First-principles data

With DFT (LDA), we obtain for perovskite SrZrO3:Ta,N (1 Ta_Zr + 1 N_O per 8 f.u.) (most stable configuration found, fully relaxed, P1 symmetry, pseudocubic a ≤ b ≤ c) (remark: not checked against measurements; the cell is polar, so this may be a frozen ferroelectric's response; includes local shifts around the defects) an ionic dipole moment per unit volume from formal charges of 3.4 μC/cm².
Calculations on a single B-step kink (close-packed step, triangular microfacet) on (111) of Al (aluminum) in Fm-3m, cubic (vicinal model: unreconstructed (9 11 5), interkink distance = 7.1 Å, terrace width = 8.2 Å, Al site average for coordination 11 within 3.41 Å) with DFT (PBEsol) yield a displacement Δz from the ideal bulk site along the outward normal of the vicinal surface of 0.07 angstrom and an average change from bulk in the lengths of bonds to neighboring atoms of 0.2 %.
With DD-r2SCAN, we obtain for C incorporated on the N sublattice neighboring a N-site vacancy (C_N–V_N) in sinoite (disilicon dinitride oxide) (lowest-energy configuration for each charge state) (remark: not checked against measurements) a ΔV_rel (q = -1, EF = EV) of 3.1 Å³ and a trace of the relaxation volume tensor for q = -1, EF at the CBM of -7.0 Å³.
With optB88-vdW//rev-vdW-DF2, we obtain for the elementary step H2O* → OH* + H* on (CH3)3CN-covered Mo(321) with 3.0 preadsorbed (CH3)3CN per nm² (A = 1.67 nm²) (remark: the same calculation in rev-vdW-DF2 missed its lab check on clean surfaces' barriers; the layer has a lower arrangement that the search missed; counts from the reactant's rearranged layer; the top may be too high, as its layer is in a higher form than the reactant's; the search may have missed a lower arrangement of the layer; the clean surface's cell may differ in width) a change in transition-state energy from the clean surface, with both energies relative to the gas of 0.09 eV.
With HSE06 ΔSCF on r2SCAN+rVV10 geometries, we obtain for a Ti atom (in F3Ti; bonded to 3 F, and to 2 O of the surface) of the adsorbed product of the step O-H* + TiF4 → O-TiF3* + HF on hydroxylated anatase TiO2(001), with 4.7 terminal OH per nm² (coverage 0.78 per nm²) (remark: its lab check passed, but had no case like this; the real surface's full reconstruction is left out; the product may have lower forms; less sure, as electrons probably drifted into a level that the hole pulls down; less sure for a transition metal in a compound) a Ti 2p3/2 CLS relative to the substrate component of 0.60 eV.
With LAK + Landauer transport, we obtain for tungsten at a coherent Σ3 (111)[1-10] twin boundary in face-centered cubic rhodium (on Rh sites, solute coverage 5.33 atoms/nm²) (remark: the same calculation in r2SCAN missed its lab check on pure metals' clean boundaries; may not be converged) an excess specific resistance relative to the clean boundary of 0.278 fΩ m², a specific resistance (resistance × area) of 0.345 fΩ m², an average reflection probability R of 43.5 % and a G/A (Landauer) of 1.260 ×10¹⁵ S/m².
Calculations on Sc diffusion by exchange with a vacancy in W2C (tungsten semicarbide) in P-31m, trigonal (replacing tungsten, with a tungsten-site vacancy as its partner) with PBEsol on r2SCAN geometries (remark: not checked against measurements; activation energies built on it missed their lab check) yield a migration barrier within the (001) plane of 3.27 eV, an upper bound on the 3D migration barrier of 3.43 eV and a peak energy of the highest impurity–vacancy exchange step, measured from the most strongly bound impurity–vacancy pair of 2.40 eV.
With harmonic transition-state theory on optB88-vdW//rev-vdW-DF2, we obtain for the dissociation of adsorbed SiCl4 into adsorbed SiCl3 and adsorbed Cl on the Si-terminated (111) surface of NiSi2 precovered with 8.7 Cl per nm² (A = 1.15 nm²) (remark: the same calculation in rev-vdW-DF2 missed its lab check on clean surfaces' barriers; the surface itself rearranges; the barrier may be too high, as the path starts above the reactants' lowest state; the layer rearranges into a higher form than its reference, and a lower one may exist; the barrier may be too low, as DFT didn't follow the whole path; may be too fast, as any rise to the separated fragments isn't counted) a log10 k_fwd (s⁻¹) at 200 °C of -18.0, a log10 k_fwd (s⁻¹) at 300 °C of -12.6 and a log10 k_fwd (s⁻¹) at 400 °C of -8.8.
With DFT (r2SCAN), we obtain for Ga migration by the vacancy mechanism in HfC in Fm-3m (on C's site, paired with a vacancy of C) (remark: not checked against measurements; activation energies built on it missed their lab check) an activation energy for migration in three dimensions of 3.34 eV and a peak energy of the highest impurity–vacancy exchange step, measured from the most strongly bound impurity–vacancy pair of 2.22 eV.
With DFT (r2SCAN), we obtain for Zn at the coincidence interface of Rh(111) with TiN(001) (one solute atom per 1.00 nm², matched at 16:11 surface cells, rotated by 4.3°, TiN strained by 2.4% and -0.8%) (remark: this method missed its lab check; an idealized interface, with no sites tried inside the TiN; the host has moments that may be an artifact) a change in ideal work of separation per segregant atom, Rice-Wang thermodynamic model, segregant on the TiN fracture surface (negative if embrittling) of 2.02 eV and a segregation-induced change in W_sep per unit area (solute staying on the TiN fracture surface) of 0.32 J/m².
With LC-ωPBE-D3(BJ)/SMD//B3LYP-D4 with no outer waters, we obtain for the aqueous conversion of [Sn(C6H4O7)(H2O)]²⁻ (distorted seesaw, singlet, ligand bound by 1 alcohol O and 2 carboxyl O) to [Sn(C6H4O7)]²⁻ (trigonal pyramidal, singlet, ligand bound by 1 alcohol O and 2 carboxyl O) (balanced by liquid water; ligand, in any protonation state: citrate) (remark: not checked against measurements) a standard Gibbs free energy change at 25 °C of 9.7 kJ/mol.
With transition-state theory on r2SCAN+rVV10, we obtain for the reaction GaCH3(g) + H* → GaH(CH3)* (insertion in a surface bond) at a surface Si atom on (111) face of silicon capped with hydrogen atoms (surface supercell of 1.15 nm²) (remark: not checked against measurements) a decadic logarithm of the rate per available site in 1/s, from the gas phase over the barrier, at 1 Torr and 400 °C of 0.4, a decadic logarithm of the rate per available site in 1/s, from the gas phase over the barrier, at 1 Torr and 600 °C of 0.8, a decadic logarithm of the rate per available site in 1/s, from the gas phase over the barrier, at 1 Torr and 800 °C of 1.1, a decadic logarithm of the rate per available site in 1/s, from the gas phase over the barrier, at 1 Torr and 1000 °C of 1.3, a lg(k/s⁻¹), adsorbed state → TS, at 400 °C of 8.8 and a lg(k/s⁻¹), adsorbed state → TS, at 600 °C of 9.5.
With r2SCAN+rVV10, we obtain for the band of the rock of CH3 bonded to Si (mixed with the antisymmetric Si-C stretch of CH3 bonded to Si; the 3rd highest in wavenumber of 3 such; 2 modes per cell) at the reacting site before the step O-SiMe3* + SiCl4 → O-SiCl3* + SiMe3Cl (earlier: SiMe3(NMe2) binds at O-H and loses NMe2 as HNMe2) on (101)-oriented alpha-cristobalite SiO2 with 4.9 Q3 Si-OH surface sites per nm² (simulation cell of 1.6 nm²) (remark: such values missed their lab check in r2SCAN+rVV10; less sure, as it couples to atoms that were held) a harmonic vibrational frequency of the band's lowest mode of 665 cm⁻¹ and a harmonic wavenumber of the highest mode in the band of 694 cm⁻¹.
Calculations on the ligand transfer F* + AlCl3 → Cl* + AlFCl2, which hands Cl to a top Hf atom (originally bonded to 5 F and 1 O) on F-covered amorphous HfO2 (6.7 F atoms/nm²) (cell area 1.19 nm²) with ωB97M-V//r2SCAN+rVV10 (remark: not checked against measurements; one patch of a glass that a learned potential made; the surface is metastable, as it has a lower form) yield an adsorption energy before reaction (negative if bound) of -2.29 eV, a ΔE (separated reactants → separated products) of 0.00 eV, an energy of the adsorbed product state with respect to the separated reactants of -2.01 eV and a reaction energy of the product desorption step of 2.00 eV.
With hybrid DFT (HSE06), we obtain for interstitial O near the interface of amorphous Al2O3 on amorphous InGa3Zn2O8 (6.9 Å into the amorphous InGa3Zn2O8 from interface 2, bonded to 2 O at charge +2, bonded to 1 Ga + 2 In at charge -2) (remark: one site in one model; shallow levels aren't counted; includes a wider rearrangement of the stack; the defect moves or rebonds away from this site; its depth differs with its charge) a stable charge state q at EF = EV (amorphous InGa3Zn2O8) of 2 e and a stable charge state at the CBM of amorphous InGa3Zn2O8 of -2 e.
Calculations on an isolated 1.17 nm thick (001) slab of TaAs (tantalum arsenide) in I41md, tetragonal (thickness: 8 atomic layers, termination: asymmetric (Ta on top), top-side adsorbate: ordered F at 8.4 atoms/nm², temperature: 300 K, transport axis: in-plane <100> with the higher conductance) with DFT (r2SCAN) (remark: not checked against measurements) yield a ballistic conductance per unit width at E − EF = -0.2 eV of 7.03 G₀/nm, a ballistic conductance per unit width at E − EF = -0.1 eV of 6.53 G₀/nm, a ballistic conductance per unit width at E − EF = +0.1 eV of 5.03 G₀/nm and a ballistic conductance per unit width at E − EF = +0.2 eV of 4.09 G₀/nm.
With r2SCAN+rVV10, we obtain for the previously adsorbate-free (110) face of rutile-structure SnO2 in which 2 fluorine atoms take the place of each of 3.1 oxygen atoms per nm² (cell area 1.29 nm²) (remark: sensitive to the slab's thickness) a broken backbonds per supercell of 0.
With RPBE//r2SCAN+rVV10, we obtain for the reaction GeH3C4H9(g) → GeH2C4H9* + H* (dissociative adsorption) at the two atoms of one dimer (bare Ge and bare Ge) on otherwise H-passivated Ge(001)-2×1 surface (surface supercell of 2.56 nm²) (remark: r2SCAN+rVV10 missed its lab check on barriers) a ΔE‡ (from the adsorbed state) of 0.58 eV, an apparent barrier referenced to separated reactants of 0.65 eV, a backward reaction barrier of 1.57 eV and a ΔE‡_overall, largest rise from any state to a subsequent one of 0.65 eV.
Calculations on a C atom (in CO; bonded to O, and to 3 Cu of the surface; one of 2 alike) of the adsorbed product of the step Co(C5H5)(CO)* → Co(C5H5)* + CO* (earlier: CoCp(CO)2 dissociates at its bond to CO) on pristine Cu(111) (θ = 1.14 nm⁻²) with RPBE ΔSCF on r2SCAN+rVV10 geometries (remark: not checked against measurements; may be in another magnetic state; the product may have lower forms) yield a C 1s CLS (ref. C bonded to O and Co in gaseous Co(C5H5)(CO)2, work function of the adsorbate-free surface added) of -2.40 eV.
With HSE06 on r2SCAN geometries, we obtain for an O atom (bonded to 1 In and 3 Zn; 2.79 Å from the defect) at an O vacancy with one H 2.4 Å away (charge -1; as H on metal; the missing O was bonded to 1 In and 3 Zn; the metals nearest to the vacant site are In at 1.7 Å, Zn at 1.8 Å, Zn at 2.0 Å, Zn at 2.3 Å and In at 3.3 Å) in amorphous In-Zn oxide (In:Zn = 1:3) (remark: such values missed their lab check; a learned potential made the glass; it may ionize in a larger cell; metals trap two of the electrons, and in HSE06 such forms are almost never as stable as charge +1) a C_Q (e²qQ/h) of ¹⁷O of 5.08 MHz.
With HSE06 ΔSCF on r2SCAN geometries, we obtain for an O atom (neighbours Ga at 1.83 Å (which has 4 O), Zn at 1.91 Å (4 O), Zn at 1.95 Å (4 O); 3.77 Å from the defect) at an O vacancy holding one H (charge -1; as H on metal; the missing O was bonded to 4 Zn; nearest metals Zn at 1.8 Å, Zn at 1.8 Å, Zn at 2.0 Å, Zn at 2.2 Å and Ga at 3.1 Å) in amorphous ternary oxide containing gallium and zinc in a mole ratio of 1 to 2 (remark: not checked against measurements; a learned potential made the glass; it may ionize in a larger cell; metals trap two of the electrons, and in HSE06 such forms are almost never as stable as charge +1; without the cell's charged background, about 0.2 eV higher per unit of positive charge) a ΔEB(O 1s) with respect to the pristine-film O average of -0.70 eV.
Calculations on the reaction Ru(CH2CHCHCH2)(PhEt)* → Ru(CH2CHCCH2)(PhEt)* + H* on Ru(10-15) precovered with 1.2 PhEt per nm² (1.69 nm² cell, PhEt: ethylbenzene) with rev-vdW-DF2 (remark: this method missed its lab check on clean surfaces' barriers) yield a transition-state energy relative to the gas-phase reactant of -4.30 eV.
With r2SCAN+rVV10, we obtain for ZnEt2 adsorbed on fluorinated rutile GeO2(110), with 5.6 terminal F and 5.6 bridging F per nm² (coverage 0.93 per nm², intact) (remark: the gap nearly closes, so it's sensitive to the cell and method) a net QTAIM charge of the adsorbate of 0.89 e, a shift in the local vacuum level above the surface upon adsorption of -2.41 eV and a magnitude of the net Hirshfeld spin moment on the adsorbate of 1.00 μ_B.
Calculations on K at an interstitial site (K_i) in galena (lead(II) sulfide) with r2SCAN+rVV10 with HSE06 band edges (remark: a lower state may be missing; this method missed its lab check) yield a maximum stable charge state of 1 e and a lower end of the stable charge-state range of 0.00 e.